Li2PaScTe4 (P2/m) by r2SCAN+rVV10 → Sc 3d orbital occupancy per atom 1.7, normalized first moment of the occupied Sc 3d projected density of states about E_F -2.85 eV, Pa 6d orbital occupancy per atom 2.7, Pa 5f orbital occupancy per atom 1.9, normalized first moment of the occupied Pa 5f projected density of states about E_F -0.98 eV, Te 5s orbital occupancy per atom 1.7
CeCs4Np3Se8 (R-3m) by r2SCAN+rVV10 → Cs 5p orbital occupancy per atom 6.0, normalized first moment of the occupied Cs 5p projected density of states about the VBM -9.59 eV, Ce 5d orbital occupancy per atom 1.7, Ce 4f orbital occupancy per atom 1.2, normalized first moment of the occupied Ce 4f projected density of states about the VBM -0.21 eV, Np 6d orbital occupancy per atom 1.9
BiGe2LiO6 (C2/c) by DFT-r2SCAN → Bi 6s orbital occupancy per atom 1.8, normalized first moment of the occupied Bi 6s projected density of states about the VBM -7.95 eV, Bi 6p orbital occupancy per atom 1.2, normalized first moment of the occupied Bi 6p projected density of states about the VBM -4.06 eV, Ge 4s orbital occupancy per atom 0.5, normalized first moment of the occupied Ge 4s projected density of states about the VBM -7.87 eV
BaMg2Sc (P4/mmm) by DFT-r2SCAN → Ba 5p orbital occupancy per atom 6.0, normalized first moment of the occupied Ba 5p projected density of states about E_F -14.17 eV, Sc 3d orbital occupancy per atom 2.1, normalized first moment of the occupied Sc 3d projected density of states about E_F -0.86 eV
Sc2ZnB6 (Pbam) by DFT-r2SCAN → Sc 3d orbital occupancy per atom 1.8, normalized first moment of the occupied Sc 3d projected density of states about E_F -3.22 eV, Zn 3d orbital occupancy per atom 9.9, normalized first moment of the occupied Zn 3d projected density of states about E_F -8.08 eV, B 2p orbital occupancy per atom 2.7, normalized first moment of the occupied B 2p projected density of states about E_F -4.42 eV
Mn (Im-3m) by DFT-r2SCAN → Mn 3d orbital occupancy per atom 5.6, normalized first moment of the occupied Mn 3d projected density of states about E_F -3.59 eV
NbMn2Co3 (Cmmm) by DFT-r2SCAN → Nb 4d orbital occupancy per atom 4.4, normalized first moment of the occupied Nb 4d projected density of states about E_F -3.04 eV, Mn 3d orbital occupancy per atom 5.7, normalized first moment of the occupied Mn 3d projected density of states about E_F -2.37 eV, Co 3d orbital occupancy per atom 7.8, normalized first moment of the occupied Co 3d projected density of states about E_F -2.19 eV
AsCa2O7V (Cm) by DFT-r2SCAN → V 3d orbital occupancy per atom 2.9, normalized first moment of the occupied V 3d projected density of states about the VBM -2.83 eV, As 4s orbital occupancy per atom 0.5, normalized first moment of the occupied As 4s projected density of states about the VBM -7.99 eV, As 4p orbital occupancy per atom 1.1, normalized first moment of the occupied As 4p projected density of states about the VBM -4.29 eV
Ag4As2Sr (P42/mnm) by DFT-r2SCAN → Ag 4d orbital occupancy per atom 9.9, normalized first moment of the occupied Ag 4d projected density of states about E_F -4.89 eV, As 4s orbital occupancy per atom 1.8, normalized first moment of the occupied As 4s projected density of states about E_F -11.05 eV, As 4p orbital occupancy per atom 4.4, normalized first moment of the occupied As 4p projected density of states about E_F -2.88 eV
Ca2O6SnV (P21/c) by r2SCAN+U → Sn 5s orbital occupancy per atom 0.6, normalized first moment of the occupied Sn 5s projected density of states about the VBM -7.83 eV, Sn 5p orbital occupancy per atom 0.9, normalized first moment of the occupied Sn 5p projected density of states about the VBM -5.27 eV, V 3d orbital occupancy per atom 2.9, normalized first moment of the occupied V 3d projected density of states about the VBM -3.60 eV
PPtZr3 (Cmcm) by DFT-r2SCAN → Zr 4d orbital occupancy per atom 3.0, normalized first moment of the occupied Zr 4d projected density of states about E_F -2.38 eV, Pt 5d orbital occupancy per atom 8.8, normalized first moment of the occupied Pt 5d projected density of states about E_F -4.04 eV, P 3p orbital occupancy per atom 3.7, normalized first moment of the occupied P 3p projected density of states about E_F -3.96 eV
O3PbTi (P21/m) by r2SCAN+rVV10 → O 2p orbital occupancy per atom 4.9, normalized first moment of the occupied O 2p projected density of states about the VBM -2.51 eV
GePd3Y4 (Pmm2) by DFT-r2SCAN → Y 4d orbital occupancy per atom 1.9, normalized first moment of the occupied Y 4d projected density of states about E_F -2.25 eV, Pd 4d orbital occupancy per atom 9.3, normalized first moment of the occupied Pd 4d projected density of states about E_F -3.51 eV, Ge 4s orbital occupancy per atom 1.4, normalized first moment of the occupied Ge 4s projected density of states about E_F -8.60 eV
CTi4 (R-3m) by DFT-r2SCAN → Ti 3d orbital occupancy per atom 2.9, normalized first moment of the occupied Ti 3d projected density of states about E_F -1.47 eV, C 2p orbital occupancy per atom 3.4, normalized first moment of the occupied C 2p projected density of states about E_F -3.47 eV
Gd4O12Zr3 (P1) by DFT-r2SCAN → O 2p orbital occupancy per atom 4.9, normalized first moment of the occupied O 2p projected density of states about the VBM -1.88 eV
V4CrRu (Cmmm) by DFT-r2SCAN → V 3d orbital occupancy per atom 3.9, normalized first moment of the occupied V 3d projected density of states about E_F -1.79 eV, Cr 3d orbital occupancy per atom 5.3, normalized first moment of the occupied Cr 3d projected density of states about E_F -1.54 eV, Ru 4d orbital occupancy per atom 7.3, normalized first moment of the occupied Ru 4d projected density of states about E_F -3.41 eV
SnSb4Te7 (P-3m1) by r2SCAN+rVV10 → Sn 5s orbital occupancy per atom 1.9, normalized first moment of the occupied Sn 5s projected density of states about the VBM -6.38 eV, Sn 5p orbital occupancy per atom 2.0, Sb 5s orbital occupancy per atom 1.9, normalized first moment of the occupied Sb 5s projected density of states about the VBM -9.24 eV, Sb 5p orbital occupancy per atom 2.8
Ti4Sn2BN (P-3m1) by DFT-r2SCAN → Ti 3d orbital occupancy per atom 2.8, normalized first moment of the occupied Ti 3d projected density of states about E_F -2.17 eV, Sn 5s orbital occupancy per atom 1.5, normalized first moment of the occupied Sn 5s projected density of states about E_F -7.64 eV, Sn 5p orbital occupancy per atom 2.9, normalized first moment of the occupied Sn 5p projected density of states about E_F -3.38 eV
C14H2F10N2O2 (P21/c) by r2SCAN+rVV10 → N 2p orbital occupancy per atom 3.7, normalized first moment of the occupied N 2p projected density of states about the VBM -5.80 eV, F 2p orbital occupancy per atom 5.2, normalized first moment of the occupied F 2p projected density of states about the VBM -6.10 eV
In2LaPt2 (P21/m) by DFT-r2SCAN → In 5s orbital occupancy per atom 1.1, normalized first moment of the occupied In 5s projected density of states about E_F -5.97 eV, In 5p orbital occupancy per atom 2.0, normalized first moment of the occupied In 5p projected density of states about E_F -3.21 eV
SrCeGe2O7 (C2) by DFT-r2SCAN → Ce 5d orbital occupancy per atom 1.4, normalized first moment of the occupied Ce 5d projected density of states about the VBM -2.35 eV, Ce 4f orbital occupancy per atom 0.9, normalized first moment of the occupied Ce 4f projected density of states about the VBM -0.93 eV, Ge 4s orbital occupancy per atom 0.6, normalized first moment of the occupied Ge 4s projected density of states about the VBM -6.37 eV
WMoFeB2 (Imm2) by DFT-r2SCAN → W 5d orbital occupancy per atom 4.9, normalized first moment of the occupied W 5d projected density of states about E_F -3.69 eV, Mo 4d orbital occupancy per atom 5.2, normalized first moment of the occupied Mo 4d projected density of states about E_F -3.52 eV, Fe 3d orbital occupancy per atom 6.8, normalized first moment of the occupied Fe 3d projected density of states about E_F -2.77 eV
B2PdRh3 (Pm) by DFT-r2SCAN → Rh 4d orbital occupancy per atom 8.2, normalized first moment of the occupied Rh 4d projected density of states about E_F -2.69 eV, Pd 4d orbital occupancy per atom 9.1, normalized first moment of the occupied Pd 4d projected density of states about E_F -3.29 eV, B 2p orbital occupancy per atom 2.3, normalized first moment of the occupied B 2p projected density of states about E_F -4.43 eV
K2MgO11U3 (R-3c) by DFT-r2SCAN → K 3p orbital occupancy per atom 6.0, normalized first moment of the occupied K 3p projected density of states about the VBM -11.71 eV, U 6d orbital occupancy per atom 1.7, normalized first moment of the occupied U 6d projected density of states about the VBM -3.51 eV, U 5f orbital occupancy per atom 2.5, normalized first moment of the occupied U 5f projected density of states about the VBM -2.07 eV
C12H10Li2O6 (C2/c) by r2SCAN+rVV10 → H 1s orbital occupancy per atom 0.6, normalized first moment of the occupied H 1s projected density of states about the VBM -6.31 eV, C 2p orbital occupancy per atom 2.7, normalized first moment of the occupied C 2p projected density of states about the VBM -5.02 eV, O 2p orbital occupancy per atom 4.9, normalized first moment of the occupied O 2p projected density of states about the VBM -3.87 eV
AsAuCu2Se4 (I-42m) by DFT-r2SCAN → As 4p orbital occupancy per atom 2.8, Se 4p orbital occupancy per atom 4.6, normalized first moment of the occupied Se 4p projected density of states about E_F -3.92 eV
Sb2ScV2Zr (I4mm) by DFT-r2SCAN → Sc 3d orbital occupancy per atom 2.0, normalized first moment of the occupied Sc 3d projected density of states about E_F -2.02 eV, Zr 4d orbital occupancy per atom 3.3, normalized first moment of the occupied Zr 4d projected density of states about E_F -2.21 eV, V 3d orbital occupancy per atom 4.0, normalized first moment of the occupied V 3d projected density of states about E_F -1.74 eV
K2NiF4-type FeO4Sr2 by r2SCAN+U → Fe 3d orbital occupancy per atom 5.6, normalized first moment of the occupied Fe 3d projected density of states about E_F -6.28 eV, O 2p orbital occupancy per atom 5.2, normalized first moment of the occupied O 2p projected density of states about E_F -2.67 eV
Cl8InScSn2 (P-1) by r2SCAN+rVV10 → Sn 5p orbital occupancy per atom 1.3, Cl 3p orbital occupancy per atom 5.4, normalized first moment of the occupied Cl 3p projected density of states about the VBM -2.75 eV
Cr2Ni9Zn (P4/mmm) by DFT-r2SCAN → Cr 3d orbital occupancy per atom 5.1, normalized first moment of the occupied Cr 3d projected density of states about E_F -2.51 eV, Ni 3d orbital occupancy per atom 8.8, normalized first moment of the occupied Ni 3d projected density of states about E_F -2.11 eV, Zn 3d orbital occupancy per atom 10, normalized first moment of the occupied Zn 3d projected density of states about E_F -7.32 eV
AlPSe4 (P-42c) by r2SCAN+rVV10 → Al 3p orbital occupancy per atom 1.6, P 3p orbital occupancy per atom 2.9, Se 4p orbital occupancy per atom 4.4, normalized first moment of the occupied Se 4p projected density of states about the VBM -2.42 eV
BaCuNiZn (R3m) by DFT-r2SCAN → Ba 5p orbital occupancy per atom 6.0, normalized first moment of the occupied Ba 5p projected density of states about E_F -13.99 eV, Ni 3d orbital occupancy per atom 9.1, normalized first moment of the occupied Ni 3d projected density of states about E_F -1.44 eV, Cu 3d orbital occupancy per atom 9.8, normalized first moment of the occupied Cu 3d projected density of states about E_F -3.14 eV